crystal & system & functional & remark & infrared band strength per cell for out-of-plane polarisation [km/mol] \\
\hline
hydroxylated (101) face of α-cristobalite SiO2 with 4.9 OH nm⁻² present as single silanols & band of the bend of OH bonded to Si (mixed with the Si-O stretch of OH bonded to Si; the lower in wavenumber of 2 such; 3 modes per cell) at the reacting site after the step O-H* + Hf(OMe)4 → O-Hf(OMe)3* + MeOH, 1.6 nm² cell & DFT (PBEsol) & not checked against measurements; the product may have lower forms & 78 \\